* hexagonal La2O3, Va_O center, charge -1, spin 1/2, on the O site with 6 La at a mean 2.73 Å, about C3v symmetry, nucleus: La with 6 O at 2.37 to 2.85 Å, 3.72 Å from the atom with the most spin, mean of 3 alike: r2SCAN on HSE06 geometries (remark: hardly checked against measurements for such a metal; this charge is never the stable one; the defect's images may have set the spin's place; the orbital term is left out, and may be large; the isotropic part lacks core polarization) isotropic ¹³⁹La hyperfine coupling a 18.8 MHz, axial ¹³⁹La hyperfine coupling b (A∥ = a + 2b) 5.84 MHz